La2GeP (space group Cmcm) by r2SCAN+rVV10 → principal EFG component Vzz at the Ge site -13.8 ×10²¹ V/m², EFG asymmetry parameter η at the Ge site 0.24, Ge NQCC (absolute value) 65.5 MHz, highest zero-field quadrupole resonance frequency of the Ge nuclei 10.9 MHz, principal EFG component Vzz at the P site -1.12 ×10²¹ V/m², EFG asymmetry parameter η at the P site 0.11
MgHgTe2 (space group Pmn21) by r2SCAN+rVV10 → principal EFG component Vzz at the Mg site -0.122 ×10²¹ V/m², EFG asymmetry parameter η at the Mg site 0.83, Mg NQCC (absolute value) 0.585 MHz, highest zero-field quadrupole resonance frequency of the Mg nuclei 0.159 MHz